Crystal, Symmetry, Case, Method, Long-wavelength refractive index (IPA), IPA birefringence Δn(0) in the static limit
PdMnTeO6, P-31c, "gap: HSE06, wavelength: 589, thickness: 200", "r2SCAN+U with independent particles and HSE06's gap, at long wavelengths", 2.46, 0.247